r²SCAN+rVV10 predicts that the reaction B-O + CH3OH → B-OCH3 + H-O of one molecule with one B-O bond in BPSG (Si28B6P4O75 model, Si:B:P = 14:3:2) (at one 1.36 Å bond picked as typical, with the attacked B bonded to 3 O, and the leaving O to 1 B and 1 Si at an angle of 124° to the bond, with the molecule beside it, before it reacts) (remark: the glass is a bond-switching model) has a Bader charge of the attacked B of 2.43 e, a Bader charge of the leaving O of -1.62 e, a Bader charge of the molecule's O of -1.18 e and a Bader charge of the transferred H of 0.62 e.